Computed values

| compound | space group | case | functional | remark | result |
|---|---|---|---|---|---|
| 1T-titanium disulphide | #164 | substitutional Br on the S site, 1 in 18 | rVV10 | - | substitution energy -0.4 eV |
| Al5N4As | #8 | substitutional C on the N site (site 1 of 2), 1 in 12 | DFT-PBEsol | - | D(E) averaged from about 0.4 eV below to about 0.4 eV above EF 0.058 states/eV per atom |
| MoPt9Cu2 | #123 | neutral missing Pt atom (site 1 of 4), 48-atom cell, from the pure elements | r²SCAN+D3(BJ) | - | energy of formation 1.5 eV |
| Ca3PdGe3 | #63 | neutral interstitial C, 28-atom cell | DFT (r2SCAN) | - | D(E) averaged from about 0.4 eV below to about 0.4 eV above EF 0.296 states/eV per atom |
| CrTiSiN | #160 | - | DFT (r2SCAN) | - | magnetization M 0.6 μ_B/atom |
| Pb4SnTe5 (1 0 0) | #139 | 9.1 Å film | PET-OMat-S (machine-learned potential) | - | surface formation energy 0.2 J m-2 |
| Au6In2Sn | C2/m | (100) surface, 6.5 Å film | HISS | doubtful: it includes the strain energy of another functional's geometry | surface formation energy 0.8 J m-2 |
| InSiTe3 | P-31m | - | B1WC | - | calculated max. energy gap near EF 1.171 eV; calculated HOMO-LUMO energy gap ΔEHL 1.171 eV |
| SrLa2Ag2Al7 | #12 | neutral missing Ag atom, 36-atom cell, from the pure elements | OFR2 | doubtful: it includes the strain energy of another functional's geometry | energy of formation 1.0 eV |
| Sn2S3Te | Pm | - | optB88-vdW | - | D(E) averaged from about 0.4 eV below to about 0.4 eV above EF 0.184 states/eV per atom |
| SbP3 | R3 | - | DFT (LDA) | - | incompressibility 43 GPa |
| KInO2 | #166 | - | hybrid DFT (HSE06) | - | calculated max. energy gap near EF 3.728 eV; calculated HOMO-LUMO energy gap ΔEHL 3.728 eV |
| Sc5RhPd4 | P4/mmm | neutral Pd vacancy (8-fold site), 40-atom cell | DFT (r2SCAN) | - | average outward movement of the atoms coordinating the defect site -0.037 Å; largest atomic shift in the host crystal 0.097 Å |
| Nb2CrIr9 | P4/mmm | neutral Ir vacancy (site 4 of 4), 48-atom cell, from the pure elements | DFT-PBEsol | - | energy of formation 3.2 eV |
| Ca2Pt2In (1 0 0) | #15 | 4.8 Å film | DFT (r2SCAN) | - | surface formation energy 1.0 J m-2 |
| Hf4Zr3C2N5 | #8 | substitutional B on the C site (next to 3 Hf and 3 Zr), 1 in 6 | DFT-PBEsol | - | substitution energy 1.0 eV |